Calculated properties

At the r²SCAN level, the (11-24) surface of BaSrCu2As2 (P-3m1) shows a surface energy per unit area of 0.8 J m⁻².
According to r²SCAN, the (111) surface of Cu4Si (P213) has a surface energy per unit area of 1.4 J m⁻².
According to r²SCAN, the monoclinic Sc$_3$Te$_5$Tl(20$\bar{1}$) surface (No. 12) has a surface energy per unit area of 0.3 J m⁻².
According to r²SCAN, the orthorhombic N$_4$W$_2$Zr(101) surface (No. 60) has a surface energy per unit area of 2.5 J m⁻².
According to r²SCAN, the rhombohedral Al$_2$F$_{12}$LiNa$_5$(0001) surface (No. 146) (remark: may be polar) has a surface energy per unit area of 0.8 J m⁻².
According to r²SCAN, the rhombohedral Gd$_2$Ir$_3$Zn(01$\bar{1}$2) surface (No. 166) has a surface energy per unit area of 1.6 J m⁻².
According to r²SCAN, the B2 CuPd(100) surface has a surface energy per unit area of 1.9 J m⁻².
According to r²SCAN, the monoclinic N$_4$TiZr$_3$(101) surface (No. 12) has a surface energy per unit area of 1.5 J m⁻².